{"formula": "L12 TiAl3", "sg": "Pm-3m", "case": "+1% biaxial strain in the (001) plane, other dimensions held", "xc": "LDA", "density of states N(E) averaged over approximately EF ± 0.2 eV [states/eV per atom]": 0.610, "mean Fermi velocity ⟨vF⟩ [10⁵ m/s]": 5.100}
{"formula": "CaLaNi", "sg": "I4mm", "xc": "HISS+SOC", "density of states N(E) averaged over approximately EF ± 0.2 eV [states/eV per atom]": 0.764}
{"formula": "CrNiIrPt", "sg": "Pmmm", "xc": "HSE06", "density of states N(E) averaged over approximately EF ± 0.2 eV [states/eV per atom]": 0.559, "spin polarization near the Fermi level [%]": 8.88, "largest on-site spin moment [μ_B]": 3.266}
{"formula": "Pb2TiS3Se3", "sg": "P3m1, No. 156", "xc": "vdW-DF-cx", "density of states N(E) averaged over approximately EF ± 0.2 eV [states/eV per atom]": 0.249}
{"formula": "GaZn3La4", "sg": "R-3m, No. 166", "xc": "HSEsol+SOC", "density of states N(E) averaged over approximately EF ± 0.2 eV [states/eV per atom]": 0.839}
{"formula": "NbWSiN", "sg": "Pmm2, No. 25", "xc": "r2SCAN+D3(BJ)-ATM", "density of states N(E) averaged over approximately EF ± 0.2 eV [states/eV per atom]": 0.350, "mean Fermi velocity ⟨vF⟩ [10⁵ m/s]": 5.154, "orientationally averaged unscreened plasma frequency [eV]": 4.697, "ρ × λ (directional average) [10⁻¹⁶ Ω m²]": 14.72}
{"formula": "Cu2HfCa", "sg": "P4/mmm, No. 123", "xc": "PBEsol", "density of states N(E) averaged over approximately EF ± 0.2 eV [states/eV per atom]": 0.777, "mean Fermi velocity ⟨vF⟩ [10⁵ m/s]": 3.258, "modulus of rigidity (Hill average) [GPa]": 35.84, "polycrystalline Young's modulus (Hill) [GPa]": 92.79, "elastic stiffness constant C11 [GPa]": 111.8, "elastic stiffness constant C12 [GPa]": 65.06}
{"formula": "Mo3N2", "sg": "R-3c, No. 167", "xc": "WC", "density of states N(E) averaged over approximately EF ± 0.2 eV [states/eV per atom]": 0.580}
{"formula": "PdRuTi4", "sg": "P4/mmm, No. 123", "case": "-3% biaxial strain parallel to (001), zero out-of-plane strain", "xc": "HISS", "remark": "doubtful: the average over energy may be far from the value at the Fermi level itself, and can even change the other way", "density of states N(E) averaged over approximately EF ± 0.2 eV [states/eV per atom]": 0.496}
{"formula": "NbTiP2", "sg": "P-3m1, No. 164", "xc": "optB88-vdW", "density of states N(E) averaged over approximately EF ± 0.2 eV [states/eV per atom]": 0.874, "mean Fermi velocity ⟨vF⟩ [10⁵ m/s]": 2.826}
{"formula": "PdPtAgGa", "sg": "I4/mmm", "case": "+2% biaxial strain in the (001) plane", "xc": "rev-vdW-DF2", "density of states N(E) averaged over approximately EF ± 0.2 eV [states/eV per atom]": 0.312, "ΔE vs. the undeformed cell [meV atom⁻¹]": 4.782, "average in-plane stress (σxx + σyy)/2 (tensile > 0) [GPa]": 2.446}
{"formula": "Nb2PbBaO6", "sg": "Fm-3m, No. 225", "case": "under an applied pressure of 7.5 GPa", "xc": "PBEsol", "density of states N(E) averaged over approximately EF ± 0.2 eV [states/eV per atom]": 0.289}
{"formula": "RuCo2Si2", "sg": "I4/mmm, No. 139", "xc": "r2SCAN+SOC", "density of states N(E) averaged over approximately EF ± 0.2 eV [states/eV per atom]": 1.138}
{"formula": "CdSrSi", "sg": "I-4m2, No. 119", "xc": "TM", "density of states N(E) averaged over approximately EF ± 0.2 eV [states/eV per atom]": 0.537}
{"formula": "CoFeTiSi", "sg": "F-43m, No. 216", "case": "+1.5% biaxial strain parallel to (001), zero out-of-plane strain", "xc": "MS-B86bl", "density of states N(E) averaged over approximately EF ± 0.2 eV [states/eV per atom]": 0.436, "mean Fermi velocity ⟨vF⟩ [10⁵ m/s]": 2.573, "spin polarization near the Fermi level [%]": 99.98, "largest on-site spin moment [μ_B]": 0.705, "ΔE vs. the undeformed cell [meV atom⁻¹]": 6.913, "average in-plane stress (σxx + σyy)/2 (tensile > 0) [GPa]": 6.687}
{"formula": "β-molybdenum digermanide", "sg": "I4/mmm, No. 139", "xc": "r2SCAN+D3(BJ)", "density of states N(E) averaged over approximately EF ± 0.2 eV [states/eV per atom]": 0.147}
{"formula": "WPt2", "sg": "I4/mmm", "xc": "PBEsol", "remark": "doubtful: the average over energy may be far from the value at the Fermi level itself, and can even change the other way", "density of states N(E) averaged over approximately EF ± 0.2 eV [states/eV per atom]": 0.544}
{"formula": "Cr2CSn", "sg": "P63/mmc, No. 194", "xc": "rVV10", "density of states N(E) averaged over approximately EF ± 0.2 eV [states/eV per atom]": 0.798, "spin polarization near the Fermi level [%]": 13.80, "largest on-site spin moment [μ_B]": 0.951}
{"formula": "InAuNi2", "sg": "P4/mmm, No. 123", "xc": "PBEsol", "remark": "doubtful", "density of states N(E) averaged over approximately EF ± 0.2 eV [states/eV per atom]": 0.340, "mean Fermi velocity ⟨vF⟩ [10⁵ m/s]": 3.424}
{"formula": "Au4AgSn3", "sg": "Pmm2", "case": "+2% uniaxial strain along [001], other dimensions held", "xc": "PBEsol+D3(BJ)", "density of states N(E) averaged over approximately EF ± 0.2 eV [states/eV per atom]": 0.394}
{"formula": "TaLaSbO", "sg": "P4/nmm, No. 129", "xc": "r²SCAN", "density of states N(E) averaged over approximately EF ± 0.2 eV [states/eV per atom]": 0.615}
{"formula": "SrMgCd2Zn2", "sg": "P-3m1", "xc": "PBEsol", "density of states N(E) averaged over approximately EF ± 0.2 eV [states/eV per atom]": 0.458, "orientationally averaged unscreened plasma frequency [eV]": 5.628, "Drude plasma frequency for light polarized in the basal plane [eV]": 6.438, "ωp ∥ c [eV]": 3.482, "ρ × λ (directional average) [10⁻¹⁶ Ω m²]": 13.01, "ab-plane ρ × λ [10⁻¹⁶ Ω m²]": 10.60}
{"formula": "RuRh", "sg": "P-6m2", "xc": "r²SCAN", "density of states N(E) averaged over approximately EF ± 0.2 eV [states/eV per atom]": 1.072, "mean Fermi velocity ⟨vF⟩ [10⁵ m/s]": 4.707, "orientationally averaged unscreened plasma frequency [eV]": 7.721, "Drude plasma frequency for light polarized in the basal plane [eV]": 7.964, "ωp ∥ c [eV]": 7.210, "ρ × λ (directional average) [10⁻¹⁶ Ω m²]": 4.848}
{"formula": "AuRu", "sg": "P4/nmm, No. 129", "case": "lattice parameters set to NiAu values", "xc": "PBEsol", "density of states N(E) averaged over approximately EF ± 0.2 eV [states/eV per atom]": 0.901, "mean Fermi velocity ⟨vF⟩ [10⁵ m/s]": 3.751}
{"formula": "Al2Pt4ZrY", "sg": "P-6m2, No. 187", "xc": "LDA", "density of states N(E) averaged over approximately EF ± 0.2 eV [states/eV per atom]": 0.565}
{"formula": "NiTa", "sg": "P4/mmm, No. 123", "xc": "r2SCAN+rVV10", "density of states N(E) averaged over approximately EF ± 0.2 eV [states/eV per atom]": 0.905, "mean Fermi velocity ⟨vF⟩ [10⁵ m/s]": 4.603}
{"formula": "HfTaCN", "sg": "Pmma", "case": "on the lattice of HfZrCN", "xc": "WC", "density of states N(E) averaged over approximately EF ± 0.2 eV [states/eV per atom]": 0.294}
{"formula": "CuCo2MnN", "sg": "P4/mmm, No. 123", "xc": "r²SCAN", "density of states N(E) averaged over approximately EF ± 0.2 eV [states/eV per atom]": 0.566, "spin polarization near the Fermi level [%]": -56.16, "largest on-site spin moment [μ_B]": 3.244}
{"formula": "AlPdCa", "sg": "P4/nmm, No. 129", "xc": "LDA", "density of states N(E) averaged over approximately EF ± 0.2 eV [states/eV per atom]": 0.576}
{"formula": "Cu3Si", "sg": "Pm-3m", "xc": "vdW-DF-C09", "density of states N(E) averaged over approximately EF ± 0.2 eV [states/eV per atom]": 0.287, "mean Fermi velocity ⟨vF⟩ [10⁵ m/s]": 9.815}
{"formula": "ScZrRh2", "sg": "Fm-3m", "xc": "HSE06", "density of states N(E) averaged over approximately EF ± 0.2 eV [states/eV per atom]": 0.672, "mean Fermi velocity ⟨vF⟩ [10⁵ m/s]": 5.054, "elastic stiffness constant C11 [GPa]": 138.8, "elastic stiffness constant C12 [GPa]": 180.4, "elastic stiffness constant C44 [GPa]": 55.20}
{"formula": "In2La3", "sg": "Immm, No. 71", "xc": "HSEsol+SOC", "density of states N(E) averaged over approximately EF ± 0.2 eV [states/eV per atom]": 0.615}